Calculated properties

TaNbSi2C4 (space group P3m1), P3m1 order with 30% unlike pairs | PET-OMat-S (machine-learned potential) | energy relative to the P3m1 order with 40% unlike pairs: -43.51 meV/atom
SnSSe (space group P3m1), P3m1 ordering, 10% unlike pairs | DFT-LDA (remark: doubtful: it includes the strain energy of another functional's geometry) | energy relative to the P3m1 order with 40% unlike pairs: -1.532 meV/atom
Mg2CdZnO4 (space group P3m1), P3m1 ordering, 30% unlike pairs | PBE+D3(BJ) (remark: doubtful: it includes the strain energy of another functional's geometry) | energy relative to the P3m1 order with 40% unlike pairs: 4.259 meV/atom
Ga2InAlP4 (space group P3m1), P3m1 ordering, 20% unlike pairs | DFT-LDA (remark: doubtful: it includes the strain energy of another functional's geometry) | energy relative to the P3m1 order with 40% unlike pairs: -1.451 meV/atom
In2GaAlN4 (space group P3m1), P3m1 ordering, 20% unlike pairs | GFN1-xTB (tight binding) | energy relative to the P3m1 order with 40% unlike pairs: 2.183 meV/atom
InGaAl2P4 (space group P3m1), P3m1 order with 20% unlike pairs | GFN1-xTB (tight binding) | energy relative to the P3m1 order with 40% unlike pairs: 30.51 meV/atom
Hg4S2SeTe (space group P3m1), P3m1 ordering, 20% unlike pairs | GGA-PBE (remark: doubtful: it includes the strain energy of another functional's geometry) | energy relative to the P3m1 order with 40% unlike pairs: -0.887 meV/atom
Ga2TeSe (space group P-6m2), P-6m2 ordering, 35% unlike pairs | PBE+D3(BJ) | energy relative to the P3m1 order with 40% unlike pairs: 0.541 meV/atom
TaNbMo2C2 (space group P3m1), P3m1 order with 30% unlike pairs | r²SCAN (remark: doubtful: it includes the strain energy of another functional's geometry) | energy relative to the P3m1 order with 40% unlike pairs: 3.649 meV/atom
Cd4SSe2Te (space group P3m1), P3m1 ordering, 30% unlike pairs | PET-MAD-S 1.6 (machine-learned potential) | energy relative to the P3m1 order with 40% unlike pairs: 0.122 meV/atom
InY2AlN4 (space group P3m1), P3m1 ordering, 30% unlike pairs | GGA-PBEsol | energy relative to the P3m1 order with 40% unlike pairs: 3.915 meV/atom
TaNbC (space group P3m1), P3m1 ordering, 10% unlike pairs | r²SCAN (remark: doubtful: it includes the strain energy of another functional's geometry) | energy relative to the P3m1 order with 40% unlike pairs: 2.023 meV/atom
MgCd2ZnS4 (space group P3m1), P3m1 ordering, 10% unlike pairs | MACE-MPA-0 (machine-learned potential) | energy relative to the P3m1 order with 40% unlike pairs: -0.173 meV/atom